Computed values

Formula	Symmetry	System	Functional	Mean Li–O distance (defect Li to 3 O neighbours) [Å]	net μ_spin [Bohr magnetons]
alpha-Al2O3	R-3c	Li on Al's site, charge -2, C3 symmetry	r2SCAN	1.910	0